Simulation summary

With r2SCAN+rVV10, we obtain for GeIrTe4 [C2/m] a ρλ product along the least favorable axis of 30.2 ×10⁻¹⁶ Ω m². With DFT (r2SCAN), we obtain for Nb4Mo3Mn [P4/mmm] a ρλ product along the least favorable axis of 29.5 ×10⁻¹⁶ Ω m².